Computed values

a single W adatom on Cu(111) under 3% of biaxial tension was studied in GGA-PBEsol (remark: the same calculation in r2SCAN+rVV10 missed its lab check on metal adatoms), where its adatom adsorption energy E<sub>ads</sub> (gas-phase atom as zero, negative if bound) equals -3.639 eV.